Relaxed structures from a DFT study of Fe on Mo's site at the 1/2⟨111⟩ 71° mixed dislocation in Mo (Im-3m)

They can include metastable forms and reference structures, such as a clean host or a free molecule. Learned potentials proposed many of the starting structures, and made any amorphous part.

The defect in the dipole's cell (FeMo608, net moment 2.5 μB), relaxed in PBEsol with the first 420 atoms held:
609
Lattice="37.2058 0 -0.4518 1.2365 31.0146 0.4354 0 0 8.1315" pbc="T T T"
Mo 36.503 13.11 -0.17
Mo 28.993 4.07 -0.117
Mo 36.82 4.25 -0.085
Mo 21.181 4.267 -0.144
Mo 25.13 6.333 -0.12
Mo 32.86 6.316 -0.112
Mo 17.371 6.608 -0.111
Mo 28.992 8.49 -0.117
Mo 36.648 8.634 -0.127
Mo 21.357 8.67 -0.1
Mo 32.789 10.741 -0.128
Mo 25.204 10.775 -0.101
Mo 28.992 12.929 -0.115
Mo 21.506 13.174 -0.055
Mo 13.905 9.036 0.001
Mo 17.725 11.089 -0.047
Mo 14.124 13.567 0.037
Mo 17.855 15.637 0.018
Mo 10.41 11.468 0.111
Mo 10.399 15.875 0.106
Mo 6.924 9.01 0.228
Mo 6.688 13.537 0.182
Mo 2.95 15.581 0.2
Mo 3.434 6.584 0.337
Mo 3.089 11.046 0.273
Mo 3.693 2.279 0.429
Mo 7.634 4.643 0.438
Mo 38.205 30.953 0.424
Mo 7.77 0.3 0.521
Mo 15.705 0.194 0.643
Mo 11.747 2.535 0.604
Mo 19.779 2.158 0.719
Mo 15.888 4.507 0.737
Mo 11.963 6.821 0.708
Mo 35.222 15.301 0.719
Mo 35.569 2.031 0.842
Mo 31.592 4.093 0.797
Mo 23.794 4.17 0.767
Mo 27.705 6.286 0.785
Mo 35.445 6.386 0.794
Mo 19.969 6.503 0.786
Mo 31.546 8.502 0.784
Mo 23.896 8.584 0.795
Mo 16.336 8.886 0.841
Mo 27.727 10.72 0.792
Mo 35.31 10.815 0.764
Mo 20.198 10.967 0.831
Mo 31.505 12.939 0.774
Mo 23.987 13.062 0.827
Mo 16.582 13.432 0.902
Mo 20.321 15.509 0.894
Mo 5.072 28.987 0.946
Mo 9.275 9.206 1.041
Mo 12.848 11.391 0.952
Mo 9.16 13.642 1.036
Mo 12.898 15.846 0.98
Mo 16.654 17.957 0.961
Mo 9.136 18.08 1.014
Mo 5.331 20.204 1.024
Mo 12.914 20.298 0.997
Mo 16.745 22.435 0.993
Mo 9.094 22.517 1.004
Mo 5.196 24.632 0.994
Mo 12.935 24.733 1.003
Mo 16.847 26.849 1.021
Mo 9.049 26.926 0.991
Mo 12.955 29.146 1.013
Mo 5.542 11.198 1.137
Mo 5.418 15.718 1.07
Mo 1.664 17.777 1.082
Mo 6.079 6.699 1.244
Mo 1.978 8.735 1.219
Mo 1.771 13.242 1.159
Mo 2.253 4.361 1.279
Mo 2.436 0.066 1.365
Mo 6.379 2.417 1.367
Mo 10.411 0.344 1.469
Mo 10.405 4.759 1.465
Mo 18.37 0.067 1.57
Mo 14.434 2.425 1.569
Mo 37.691 15.438 1.589
Mo 26.396 4.1 1.68
Mo 34.199 4.157 1.712
Mo 18.549 4.379 1.656
Mo 30.28 6.28 1.691
Mo 22.553 6.41 1.687
Mo 14.726 6.717 1.691
Mo 26.442 8.519 1.693
Mo 34.1 8.553 1.686
Mo 18.83 8.77 1.719
Mo 30.258 10.707 1.687
Mo 22.694 10.862 1.719
Mo 26.483 12.975 1.71
Mo 34.012 13.005 1.66
Mo 15.277 11.234 1.798
Mo 19.039 13.299 1.776
Mo 19.135 17.845 1.843
Mo 11.562 9.219 1.891
Mo 11.65 13.653 1.893
Mo 7.902 15.827 1.942
Mo 15.384 15.757 1.855
Mo 11.649 18.09 1.903
Mo 15.437 20.244 1.889
Mo 7.852 20.278 1.916
Mo 3.993 22.384 1.915
Mo 11.648 22.529 1.905
Mo 7.78 24.703 1.9
Mo 15.511 24.686 1.909
Mo 3.821 26.769 1.873
Mo 11.648 26.949 1.905
Mo 7.714 29.086 1.871
Mo 15.577 29.082 1.937
Mo 7.973 11.368 1.982
Mo 4.231 13.387 2.03
Mo 4.138 17.908 1.959
Mo 0.83 6.478 2.149
Mo 4.482 8.855 2.097
Mo 0.609 10.919 2.105
Mo 1.02 2.149 2.216
Mo 4.919 4.491 2.198
Mo 8.834 6.815 2.218
Mo 5.109 0.192 2.293
Mo 9.07 2.532 2.331
Mo 13.05 0.301 2.416
Mo 17.114 2.289 2.507
Mo 13.177 4.653 2.495
Mo 36.503 13.11 2.54
Mo 28.993 4.07 2.593
Mo 36.82 4.25 2.625
Mo 21.181 4.267 2.567
Mo 25.13 6.333 2.59
Mo 32.86 6.316 2.599
Mo 17.371 6.608 2.6
Mo 28.992 8.49 2.594
Mo 36.648 8.634 2.584
Mo 21.357 8.67 2.61
Mo 32.789 10.741 2.583
Mo 25.204 10.775 2.61
Mo 28.992 12.929 2.596
Mo 13.905 9.036 2.712
Mo 17.725 11.089 2.663
Mo 21.506 13.174 2.656
Mo 14.124 13.567 2.748
Mo 17.855 15.637 2.729
Mo 2.414 28.87 2.735
Mo 10.41 11.467 2.822
Mo 10.399 15.875 2.816
Mo 6.629 18.014 2.839
Mo 14.158 18.044 2.789
Mo 2.826 20.1 2.846
Mo 17.947 20.157 2.78
Mo 10.383 20.311 2.812
Mo 6.541 22.465 2.813
Mo 14.199 22.5 2.805
Mo 2.604 24.541 2.802
Mo 10.36 24.739 2.807
Mo 6.441 26.862 2.786
Mo 14.244 26.919 2.819
Mo 10.339 29.147 2.796
Mo 6.924 9.01 2.939
Mo 6.688 13.537 2.893
Mo 2.95 15.581 2.911
Mo 18.212 28.98 2.86
Mo 3.434 6.584 3.047
Mo 3.089 11.046 2.983
Mo 3.693 2.279 3.139
Mo 7.634 4.643 3.148
Mo 38.205 30.953 3.135
Mo 7.77 0.3 3.232
Mo 11.747 2.535 3.315
Mo 15.705 0.194 3.353
Mo 19.779 2.158 3.43
Mo 15.888 4.507 3.448
Mo 11.963 6.821 3.419
Mo 35.222 15.301 3.429
Mo 31.592 4.093 3.508
Mo 23.794 4.17 3.477
Mo 27.705 6.286 3.495
Mo 35.445 6.386 3.505
Mo 19.969 6.503 3.497
Mo 31.546 8.502 3.495
Mo 23.896 8.584 3.505
Mo 27.727 10.72 3.502
Mo 35.31 10.815 3.475
Mo 20.198 10.967 3.542
Mo 31.505 12.939 3.485
Mo 23.987 13.062 3.537
Mo 35.569 2.031 3.553
Mo 16.336 8.886 3.552
Mo 16.582 13.432 3.612
Mo 20.321 15.509 3.605
Mo 12.848 11.391 3.662
Mo 9.16 13.642 3.746
Mo 12.898 15.846 3.691
Mo 16.654 17.957 3.672
Mo 9.136 18.08 3.725
Mo 5.331 20.204 3.735
Mo 12.914 20.298 3.707
Mo 16.745 22.435 3.704
Mo 9.094 22.517 3.714
Mo 5.196 24.632 3.704
Mo 12.935 24.733 3.714
Mo 16.847 26.849 3.732
Mo 9.049 26.926 3.701
Mo 5.072 28.987 3.657
Mo 12.955 29.146 3.724
Mo 9.274 9.205 3.752
Mo 5.542 11.198 3.848
Mo 5.418 15.718 3.78
Mo 1.664 17.777 3.792
Mo 1.978 8.735 3.929
Mo 1.771 13.242 3.869
Mo 2.253 4.361 3.99
Mo 6.079 6.699 3.954
Mo 2.436 0.066 4.075
Mo 6.379 2.417 4.078
Mo 10.411 0.344 4.179
Mo 10.405 4.759 4.176
Mo 18.37 0.067 4.28
Mo 14.434 2.425 4.279
Mo 37.691 15.438 4.299
Mo 26.396 4.1 4.39
Mo 34.199 4.157 4.423
Mo 18.549 4.379 4.367
Mo 30.28 6.28 4.402
Mo 22.553 6.41 4.398
Mo 14.726 6.717 4.402
Mo 26.442 8.519 4.404
Mo 34.1 8.553 4.396
Mo 18.83 8.77 4.429
Mo 30.258 10.707 4.397
Mo 22.694 10.862 4.429
Mo 26.483 12.975 4.42
Mo 34.012 13.005 4.37
Mo 15.277 11.234 4.509
Mo 19.039 13.299 4.487
Mo 11.562 9.219 4.602
Mo 11.65 13.653 4.603
Mo 15.384 15.757 4.565
Mo 19.135 17.845 4.553
Mo 11.649 18.09 4.613
Mo 15.437 20.244 4.6
Mo 7.852 20.278 4.627
Mo 3.993 22.384 4.626
Mo 11.648 22.529 4.616
Mo 7.78 24.703 4.61
Mo 15.511 24.686 4.619
Mo 3.821 26.769 4.584
Mo 11.648 26.949 4.616
Mo 7.714 29.086 4.581
Mo 15.577 29.082 4.647
Mo 7.973 11.368 4.693
Mo 4.231 13.387 4.741
Mo 7.902 15.827 4.653
Mo 4.138 17.908 4.669
Mo 4.482 8.855 4.808
Mo 0.609 10.919 4.816
Mo 1.02 2.149 4.926
Mo 4.919 4.491 4.909
Mo 0.83 6.478 4.86
Mo 8.834 6.815 4.928
Mo 5.109 0.192 5.004
Mo 9.07 2.532 5.041
Mo 13.05 0.301 5.126
Mo 17.114 2.289 5.218
Mo 13.177 4.653 5.205
Mo 28.993 4.07 5.304
Mo 36.82 4.25 5.336
Mo 21.181 4.267 5.277
Mo 25.13 6.333 5.301
Mo 32.86 6.316 5.309
Mo 17.371 6.608 5.31
Mo 28.992 8.49 5.304
Mo 36.648 8.634 5.294
Mo 21.357 8.67 5.321
Mo 32.788 10.741 5.293
Mo 25.204 10.775 5.32
Mo 28.992 12.929 5.307
Mo 36.503 13.11 5.251
Mo 13.905 9.036 5.422
Mo 17.725 11.089 5.374
Mo 21.506 13.174 5.366
Mo 17.855 15.637 5.439
Mo 2.414 28.87 5.445
Mo 10.41 11.467 5.532
Mo 14.124 13.567 5.459
Mo 10.399 15.875 5.527
Mo 14.158 18.044 5.5
Mo 17.947 20.157 5.49
Mo 10.383 20.311 5.522
Mo 6.541 22.465 5.524
Mo 14.199 22.5 5.516
Mo 2.604 24.541 5.512
Mo 10.36 24.739 5.518
Mo 6.441 26.862 5.497
Mo 14.244 26.919 5.529
Mo 10.339 29.147 5.507
Mo 6.924 9.01 5.649
Mo 6.688 13.537 5.603
Mo 2.95 15.581 5.621
Mo 6.629 18.014 5.55
Mo 2.826 20.1 5.556
Mo 18.212 28.98 5.57
Mo 3.089 11.046 5.694
Mo 3.693 2.279 5.85
Mo 3.434 6.584 5.758
Mo 38.205 30.953 5.845
Mo 7.77 0.3 5.942
Mo 7.634 4.642 5.859
Mo 11.747 2.535 6.025
Mo 15.705 0.194 6.064
Mo 19.779 2.158 6.14
Mo 11.963 6.821 6.129
Mo 35.222 15.301 6.14
Mo 31.592 4.093 6.218
Mo 23.794 4.17 6.188
Mo 15.888 4.507 6.158
Mo 27.705 6.286 6.206
Mo 35.445 6.386 6.215
Mo 19.969 6.503 6.207
Mo 31.546 8.502 6.205
Mo 23.896 8.584 6.216
Mo 27.727 10.72 6.213
Mo 35.31 10.815 6.185
Mo 31.505 12.939 6.195
Mo 23.987 13.062 6.248
Mo 35.569 2.031 6.263
Mo 16.336 8.886 6.262
Mo 20.198 10.967 6.252
Mo 16.582 13.432 6.323
Mo 20.321 15.509 6.315
Mo 12.848 11.39 6.373
Mo 12.898 15.846 6.401
Mo 16.654 17.957 6.382
Mo 9.136 18.08 6.435
Mo 5.331 20.204 6.445
Mo 12.914 20.298 6.418
Mo 16.745 22.435 6.415
Mo 9.094 22.517 6.425
Mo 5.196 24.632 6.415
Mo 12.935 24.733 6.424
Mo 16.847 26.849 6.442
Mo 9.049 26.926 6.412
Mo 5.072 28.987 6.367
Mo 12.955 29.146 6.434
Mo 9.274 9.206 6.463
Mo 9.16 13.642 6.457
Mo 5.418 15.718 6.491
Mo 1.664 17.777 6.503
Mo 1.978 8.735 6.64
Mo 5.542 11.198 6.558
Mo 1.771 13.242 6.58
Mo 2.253 4.361 6.7
Mo 6.079 6.699 6.665
Mo 2.436 0.066 6.786
Mo 6.379 2.417 6.789
Mo 10.411 0.344 6.89
Mo 10.405 4.758 6.887
Mo 18.37 0.067 6.991
Mo 14.434 2.425 6.99
Mo 37.691 15.438 7.009
Mo 26.396 4.1 7.101
Mo 34.199 4.157 7.134
Mo 18.549 4.379 7.078
Mo 30.28 6.28 7.113
Mo 22.553 6.41 7.109
Mo 14.726 6.717 7.113
Mo 26.442 8.519 7.115
Mo 34.1 8.553 7.107
Mo 18.83 8.77 7.14
Mo 30.258 10.707 7.108
Mo 22.694 10.862 7.14
Mo 26.483 12.975 7.131
Mo 34.012 13.005 7.081
Mo 15.277 11.234 7.22
Mo 19.039 13.299 7.198
Mo 11.562 9.219 7.313
Mo 11.65 13.653 7.314
Mo 15.384 15.757 7.276
Mo 19.135 17.845 7.264
Mo 11.649 18.09 7.324
Mo 15.437 20.244 7.311
Mo 7.852 20.278 7.338
Mo 3.993 22.384 7.337
Mo 11.648 22.529 7.327
Mo 7.78 24.703 7.321
Mo 15.511 24.686 7.33
Mo 3.821 26.769 7.295
Mo 11.648 26.949 7.327
Mo 7.714 29.086 7.292
Mo 7.973 11.368 7.404
Mo 7.902 15.827 7.364
Mo 4.138 17.908 7.38
Mo 15.577 29.082 7.358
Mo 4.482 8.855 7.519
Mo 0.609 10.919 7.527
Mo 4.231 13.387 7.452
Mo 1.02 2.149 7.637
Mo 4.919 4.491 7.62
Mo 0.83 6.478 7.571
Mo 8.834 6.815 7.639
Mo 5.109 0.192 7.715
Mo 13.05 0.301 7.837
Mo 9.07 2.532 7.752
Mo 17.114 2.289 7.929
Mo 13.177 4.653 7.916
Mo 14.158 18.044 8.211
Mo 17.947 20.157 8.201
Mo 10.383 20.311 8.233
Mo 6.541 22.465 8.235
Mo 14.199 22.5 8.227
Mo 2.604 24.541 8.223
Mo 10.36 24.739 8.229
Mo 6.441 26.862 8.208
Mo 14.244 26.919 8.24
Mo 2.414 28.87 8.156
Mo 10.339 29.147 8.218
Mo 6.629 18.014 8.261
Mo 2.826 20.1 8.267
Mo 18.212 28.98 8.281
Mo 32.737 15.196 -0.156
Mo 25.065 1.934 -0.146
Mo 32.926 1.932 -0.081
Mo 25.259 15.264 -0.068
Mo 21.603 17.719 0.011
Mo 25.362 19.78 -0.015
Mo 21.81 22.248 0.068
Mo 25.928 24.287 0.102
Mo 22.097 26.637 0.135
Mo 26.214 28.582 0.23
Mo 22.274 30.949 0.221
Mo 30.24 26.246 0.339
Mo 30.23 30.668 0.327
Mo 34.26 28.6 0.425
Mo 34.564 24.319 0.546
Mo 35.097 19.822 0.649
Mo 31.477 17.385 0.748
Mo 31.37 21.795 0.727
Mo 27.685 1.871 0.778
Mo 27.744 15.177 0.805
Mo 27.8 19.658 0.827
Mo 24.062 17.586 0.884
Mo 24.301 22.127 0.939
Mo 20.442 20.051 0.956
Mo 1.457 22.284 1.022
Mo 20.674 24.516 1.001
Mo 1.182 26.657 0.962
Fe 28.643 24.238 1.13
Mo 24.76 26.502 1.056
Mo 20.864 28.859 1.071
Mo 28.896 28.468 1.198
Mo 24.939 30.82 1.151
Mo 32.87 30.717 1.27
Mo 33.006 26.375 1.357
Mo 36.947 28.74 1.361
Mo 37.551 19.972 1.515
Mo 37.207 24.435 1.453
Mo 22.429 2.037 1.641
Mo 33.95 17.484 1.604
Mo 33.715 22.01 1.555
Mo 30.301 1.871 1.705
Mo 30.24 15.149 1.68
Mo 26.521 17.46 1.746
Mo 30.22 19.579 1.668
Mo 22.787 15.381 1.769
Mo 22.916 19.927 1.833
Mo 26.733 21.99 1.767
Mo 19.284 22.349 1.888
Mo 23.272 24.407 1.9
Mo 19.462 26.752 1.932
Mo 27.467 26.36 2.035
Mo 23.533 28.725 1.997
Mo 27.593 30.71 2.09
Mo 31.571 28.481 2.176
Mo 35.531 30.826 2.207
Mo 31.803 24.194 2.287
Mo 35.722 26.528 2.303
Mo 36.157 22.164 2.401
Mo 36.409 17.632 2.469
Mo 32.666 19.65 2.513
Mo 25.065 1.934 2.565
Mo 32.926 1.932 2.629
Mo 32.736 15.196 2.555
Mo 25.259 15.264 2.643
Mo 28.991 17.377 2.599
Mo 29.086 21.894 2.57
Mo 21.603 17.719 2.721
Mo 25.365 19.787 2.693
Mo 21.81 22.248 2.778
Mo 25.926 24.297 2.808
Mo 18.089 24.609 2.812
Mo 22.096 26.638 2.845
Mo 26.209 28.589 2.941
Mo 22.274 30.95 2.932
Mo 30.232 26.253 3.037
Mo 30.23 30.67 3.037
Mo 34.26 28.601 3.136
Mo 34.559 24.32 3.255
Mo 35.096 19.821 3.359
Mo 31.364 21.814 3.447
Mo 27.685 1.87 3.489
Mo 27.744 15.178 3.515
Mo 31.477 17.384 3.457
Mo 27.794 19.647 3.533
Mo 24.061 17.585 3.593
Mo 20.442 20.051 3.666
Mo 24.302 22.128 3.651
Mo 1.456 22.283 3.732
Mo 20.673 24.516 3.713
Mo 1.182 26.657 3.672
Mo 28.671 24.213 3.802
Mo 24.76 26.502 3.77
Mo 20.865 28.859 3.782
Mo 28.897 28.477 3.909
Mo 24.94 30.818 3.863
Mo 32.87 30.718 3.981
Mo 33.009 26.373 4.066
Mo 36.947 28.739 4.072
Mo 37.551 19.973 4.226
Mo 37.206 24.434 4.164
Mo 33.95 17.483 4.315
Mo 33.715 22.009 4.266
Mo 30.3 1.871 4.415
Mo 22.43 2.036 4.352
Mo 30.24 15.15 4.391
Mo 30.225 19.57 4.373
Mo 22.787 15.381 4.479
Mo 26.521 17.459 4.457
Mo 22.916 19.928 4.542
Mo 26.732 21.983 4.477
Mo 19.284 22.349 4.598
Mo 23.273 24.408 4.608
Mo 19.461 26.752 4.643
Mo 27.47 26.353 4.741
Mo 23.533 28.725 4.708
Mo 27.593 30.711 4.801
Mo 31.568 28.477 4.887
Mo 35.532 30.826 4.918
Mo 31.814 24.202 4.993
Mo 35.72 26.527 5.013
Mo 36.158 22.163 5.111
Mo 36.41 17.632 5.179
Mo 32.665 19.653 5.223
Mo 25.065 1.934 5.276
Mo 32.925 1.931 5.341
Mo 32.737 15.194 5.265
Mo 28.992 17.375 5.311
Mo 29.071 21.805 5.295
Mo 25.259 15.263 5.353
Mo 21.603 17.719 5.432
Mo 25.364 19.781 5.402
Mo 21.807 22.249 5.488
Mo 25.918 24.295 5.53
Mo 18.089 24.609 5.522
Mo 22.096 26.637 5.556
Mo 22.274 30.949 5.642
Mo 26.218 28.575 5.657
Mo 30.231 30.669 5.749
Mo 30.241 26.252 5.761
Mo 34.259 28.601 5.847
Mo 34.56 24.319 5.97
Mo 35.097 19.82 6.07
Mo 27.685 1.871 6.199
Mo 27.744 15.177 6.226
Mo 31.477 17.385 6.169
Mo 31.359 21.823 6.161
Mo 24.061 17.584 6.304
Mo 27.797 19.643 6.254
Mo 20.442 20.051 6.377
Mo 24.298 22.126 6.359
Mo 1.457 22.283 6.443
Mo 20.672 24.515 6.423
Mo 1.183 26.657 6.383
Mo 28.708 24.187 6.525
Mo 24.761 26.5 6.482
Mo 20.864 28.859 6.492
Mo 28.895 28.476 6.619
Mo 24.939 30.819 6.573
Mo 32.871 30.718 6.691
Mo 33.007 26.373 6.779
Mo 36.947 28.74 6.782
Mo 37.551 19.973 6.936
Mo 37.207 24.435 6.873
Mo 33.951 17.483 7.025
Mo 33.717 22.008 6.973
Mo 30.301 1.871 7.126
Mo 22.43 2.036 7.062
Mo 30.241 15.15 7.102
Mo 30.224 19.567 7.09
Mo 22.786 15.381 7.19
Mo 26.521 17.458 7.168
Mo 26.72 21.964 7.18
Mo 22.916 19.926 7.252
Mo 19.284 22.349 7.309
Mo 23.273 24.408 7.322
Mo 19.461 26.752 7.354
Mo 23.533 28.725 7.418
Mo 27.496 26.327 7.47
Mo 27.593 30.71 7.512
Mo 31.57 28.48 7.599
Mo 35.532 30.827 7.628
Mo 31.807 24.196 7.716
Mo 35.722 26.528 7.724
Mo 36.159 22.163 7.822
Mo 36.409 17.632 7.889
Mo 32.665 19.653 7.931
Mo 28.991 17.376 8.023
Mo 29.056 21.904 8.026
Mo 18.089 24.609 8.233
